Computed values

- lead monotelluride (PbTe) in #63: r²SCAN+rVV10 density 8.230 g/cm³, mean distance to the nearest neighbour 3.008 Å, lattice constant a 4.528 Å, lattice constant b 12.69 Å, lattice constant c 4.703 Å, mean distance from the Te site to its 5 nearest neighbours 3.213 Å; vs experimental value: PbTe (altaite, Fm-3m): density = 8.16 g/cm³ (293 K)
- Ba2PbBi2 in #36: PBEsol density 7.474 g/cm³, mean distance to the nearest neighbour 3.257 Å, lattice constant a 4.894 Å, lattice constant b 21.54 Å, lattice constant c 7.587 Å, mean distance from the Bi site to its first shell of neighbours 3.099 Å
- TiVCN in #160: r2SCAN density 5.580 g/cm³, mean distance to the nearest neighbour 2.085 Å, lattice constant a 2.967 Å, lattice constant c 14.62 Å, mean distance from the V site to its 6 nearest neighbours 2.086 Å
- β-zirconium in #229: PBE density 6.621 g/cm³, mean distance to the nearest neighbour 3.098 Å, lattice constant a 3.577 Å, shortest distance from Zr to another atom 3.098 Å; vs experimental value: density = 6.44 g/cm³ (β, bcc, high-temperature phase), a = 3.616 Å (β, bcc, high-temperature phase)
- zinc-blende GaSb in F-43m: PBE density 5.309 g/cm³, mean distance to the nearest neighbour 2.689 Å, lattice constant a 6.211 Å, mean distance from the Ga site to its 4 nearest neighbours 2.689 Å; vs experimental value: density = 5.6137 g/cm³ (single crystal, 298 K), a = 6.1 Å (zincblende, 298 K)
- NdFeAuSi3 in #187: PBE density 8.071 g/cm³, mean distance to the nearest neighbour 2.580 Å, lattice constant a 5.363 Å, lattice constant c 3.976 Å, mean distance from the Fe site to its 6 nearest neighbours 2.446 Å
- KBe2BO3F2 in #155, pressure: 15 GPa: PBEsol density 3.364 g/cm³, mean distance to the nearest neighbour 1.556 Å, shortest distance from F to its first shell of neighbours 1.495 Å, longest distance from F to its first shell of neighbours 1.495 Å, change in volume -28.75 %; vs experimental value: KBe2BO3F2 (R32) at ambient pressure: density = 2.4 g/cm³ (single crystal)
- In2B3N5 in C2: PBEsol density 5.936 g/cm³, mean distance to the nearest neighbour 1.614 Å, lattice constant a 8.140 Å, lattice constant b 4.815 Å, lattice constant c 5.712 Å, β of the conventional cell 123.9 °
- BaAl2ZrO6 in #155: PBEsol density 5.801 g/cm³, mean distance to the nearest neighbour 1.996 Å, lattice constant a 5.349 Å, lattice constant c 13.12 Å, mean distance from the Zr site to its 3 nearest neighbours 2.070 Å
- LaLi2 in P6/mmm: PBE density 3.162 g/cm³, mean distance to the nearest neighbour 3.140 Å, lattice constant a 5.273 Å, lattice constant c 3.333 Å, mean distance from the Li site to its 3 nearest neighbours 3.044 Å
- GaAlN2 in #26: PBEsol density 4.745 g/cm³, mean distance to the nearest neighbour 1.905 Å, lattice constant a 3.148 Å, lattice constant b 5.441 Å, lattice constant c 5.097 Å, mean distance from the Ga site to its 4 nearest neighbours 1.949 Å
- Hg2SSe in #8: PBE density 7.356 g/cm³, mean distance to the nearest neighbour 2.630 Å, lattice constant a 22.54 Å, lattice constant b 4.338 Å, lattice constant c 7.095 Å, β of the conventional cell 90.00 °